First-principles data

CuMnHfS4 (Imma), at T = 600 K | r2SCAN | 50% quantile of the κ_L-weighted phonon frequency distribution: 35 cm⁻¹ | 90% quantile of the κ_L-weighted phonon frequency distribution: 106 cm⁻¹
HgCdTe2 (Cm), electrons in the conduction band | r²SCAN with spin–orbit coupling (remark: The undoped crystal's own electrons and holes change the coefficient by 10 μV/K or more up to 10¹⁸ per cm³ at 600 K and up to 10¹⁸ at 900 K, and the second set's often at heavier doping and lower temperature too. Those values hang on the gap, and on giving electrons and holes the same relaxation time. r2SCAN usually makes a gap too narrow. HSE06 gives these bands a gap of 0.45 eV) | (S²σ/τ)_max at T = 300 K: 0.51 ×10¹⁰ W/(m K² s) | (S²σ/τ)_max at T = 600 K: 1.8 ×10¹⁰ W/(m K² s) | (S²σ/τ)_max at T = 900 K: 3.7 ×10¹⁰ W/(m K² s)